RuCu2Te3 (No. 31), NM calculation; r2SCAN+rVV10; formation energy: -0.18 eV per atom